Calculated properties

Calculations on P63/mmc Co(10-11) on P42/mnm MgF2(100) with r2SCAN+rVV10 (remark: this method failed a lab check: work of separation) yield an ideal work of separation of 0.506 J/m^2. With r2SCAN+rVV10, we obtain for tetragonal SnO2 (110)/tetragonal MgSb2O6 (001), coincidence cell 2 an ideal work of separation of 1.94 J/m^2, a smallest cross-interface atomic separation of 2.01 angstrom and a dipole potential step across the interface of 0.386 eV. With r2SCAN+rVV10, we obtain for rhombohedral Al2O3 (0001)/trigonal SrZn2P2 (0001) an ideal work of separation of 1.15 J/m^2, a smallest cross-interface atomic separation of 2.03 angstrom and a dipole potential step across the interface of -0.563 eV. With r2SCAN+rVV10, we obtain for cubic LaPd3 (110)/cubic ZnS (110) (remark: this method failed a lab check: work of separation) an ideal work of separation of 1.42 J/m^2. Calculations on orthorhombic IrGe (011)/cubic GaSb (110) with r2SCAN+rVV10 (remark: this method failed a lab check: work of separation) yield an ideal work of separation of 1.27 J/m^2. Calculations on cubic LiBr (100)/tetragonal ZnSiAs2 (100) with r2SCAN+rVV10 yield an ideal work of separation of 0.257 J/m^2, a smallest cross-interface atomic separation of 2.65 angstrom and a dipole potential step across the interface of 0.243 eV. With r2SCAN+rVV10, we obtain for cubic TaC (100)/cubic BeSe (100) (remark: this method failed a lab check: work of separation) an ideal work of separation of 1.28 J/m^2. With r2SCAN+rVV10, we obtain for tetragonal HgI2 (001)/triclinic Ca2V2O7 (101), coincidence cell 3 an ideal work of separation of 0.184 J/m^2, a smallest cross-interface atomic separation of 2.88 angstrom and a dipole potential step across the interface of -0.132 eV.